First-principles data

| crystal | symmetry | case | method | result |
|---|---|---|---|---|
| Bi2InO4F | C2/m | - | DFT-PBEsol | isotropic aggregate VS 1.727 km s⁻¹; ΘD (elastic) 241.4 K |
| YGa4AlN6 | P3m1 | - | r²SCAN+D3(BJ) | lowest optical phonon frequency at Γ (imaginary shown as negative) 31.93 cm-1; ⟨ε∞⟩ 5.658; isotropically averaged refractive index n(λ → ∞) 2.379; double refraction (ne − no) -0.070 |
| CoNi3Cu2Sn2 intermetallic | Fmmm | at a pressure of 6 GPa | r²SCAN+SOC | V/N 12.5 Å3/atom |
| ordered RbBr0.75I0.25 | Cmmm | - | DFT-HSE06 | computed band gap 4.91 eV |